DFT results

Compound	Theory	Remark	Thermochemical threshold energy at 0 K [eV]
O⁻ production by DEA to gas-phase NbO(NH2)2 with Nb(NH2)2 as the neutral fragment	B2GP-PLYP-D3(BJ)//ωB97X-D3(BJ)	not checked against measurements	6.64